First-principles data

* amorphous HfO2 with 6.7 OH per nm², reaction [C5HF6O2]* + HfCl4 → Cl* + [C5HF6O2]HfCl3* at a full inhibitor layer of hexafluoroacetylacetone (enol) (bound by Hhfac + OH* → C5HO2F6* + H2O; 2.5 per nm²), less one molecule per cell,, 1.19 nm² cell, gas at 10 Pa: transition-state theory on optB88-vdW//r²SCAN+rVV10 (remark: not checked against measurements; a lower path may exist; from a constrained structure, not a true saddle; one patch of a glass that a learned potential made; the reference layer relaxed to a lower form; the top may be a constrained point on the way into the layer; the top of the way in, as none of the reaction's own was located; with estimated vibrations) log10 of the rate constant of the reaction from the adsorbed state in s⁻¹ (250 °C) 5.5
* dehydrated a-SiO₂ (1.4 free OH nm⁻², strained and exposed Si), reaction HfCl4 → HfCl3* + Cl*, 1.45 nm² cell, gas at 10 Pa: transition-state theory on rev-vdW-DF2//r²SCAN+rVV10 (remark: this method missed its lab check on sticking probabilities; one patch of a glass that a learned potential made; other bonds change too; the slab has a lower form; with estimated vibrations) log10 of the rate constant of the reaction from the adsorbed state in s⁻¹ (250 °C) 3.2
* clean Cu(111), reaction [C6H5N]H* + HfCp(OMe)3 → [C6H5N]Hf(C5H5)(OMe)2* + MeOH (HfCp(OMe)3 = (cyclopentadienyl)trimethoxohafnium) at a full inhibitor layer of aniline (bound by aniline → C6H6N* + ½ H2; 5.4 per nm²), less one molecule per cell,, 1.48 nm² cell, gas at 10 Pa: transition-state theory on rev-vdW-DF2//r²SCAN+rVV10 (remark: not checked against measurements; with estimated vibrations) log10 of the rate constant of the reaction from the adsorbed state in s⁻¹ (250 °C) -15.9